First-principles data

Formula & Symmetry & System & Functional & Remark & Result \\
\hline
ScInN$_{2}$ & P3m1 & neutral vacant nitrogen site (Va$_{\mathrm{N}}$) (site 4 of 6), 36 atoms per supercell, pure elements as reference & r2SCAN & - & formation energy 4.65 eV \\
zinc-blende SnC & F-43m & (110) surface, 8.9 Å film, hydrogen-capped & HSE06@PBE & - & ionization potential 4.95 eV \\
C49-TiSi$_{2}$ (001) & - & 7.1 Å slab & PET-MAD-S 1.6 (machine-learned potential) & - & surface energy 1.86 J/m2 \\
BaZnAsF (100) & P4/nmm & 6.3 Å slab & PBEsol & - & electron affinity 2.90 eV \\
ScPdZnAl & F-43m & (110) surface, 9.0 Å film & PBEsol & - & calculated band gap 0.00 eV \\
C & Fmmm & freestanding sheet, 1L & vdW-DF2 & - & cleavage energy 0.41 J/m2 \\
LiAgCl$_{2}$ (110) & P4/mmm & 13.3 Å slab & PBEsol & - & mean distance to the nearest neighbour 2.598 Å; distance between the film's outermost nuclei 11.05 Å; shortest distance between two atoms 2.455 Å \\
BeNi & - & (110) film, about 11 Å thick, with Ti for the outermost Be & optB88-vdW & - & density of states within about 0.2 eV of the Fermi level 0.736 states/eV per atom \\
TiO2 & Pnma & Nb substituting for Ti, 1 in 8 & PET-OMat-S (machine-learned potential) & - & substitution energy 1.84 eV \\
CuBiOTe & P4/nmm & neutral vacant oxygen site (Va$_{\mathrm{O}}$), 32 atoms per supercell, pure elements as reference & PW91 & doubtful: it includes the strain energy of another functional's geometry & formation energy 3.15 eV \\
BiAs & - & (100)-cut slab, ca. 11 Å thick, outermost arsenic exchanged for antimony & PBE+D3(BJ) & doubtful & density of states within about 0.2 eV of the Fermi level 0.115 states/eV per atom \\
MgB$_{2}$TiO$_{6}$ & R-3 & substitutional indium impurity at the magnesium site (In$_{\mathrm{Mg}}$), on 1 of 4 sublattice sites & PBE & - & net spin moment of the cell 1 μB; largest spin moment on one atom 0.220 μB \\